Computed values

[GGA-PBEsol] CdI2-type NiTe2: formation energy = -0.3 eV per atom; vs measured: formation enthalpy = -0.304 eV/atom (298 K)
[r²SCAN] Rb2Cu2TiS4 (P42/mcm): formation energy = -1.2 eV per atom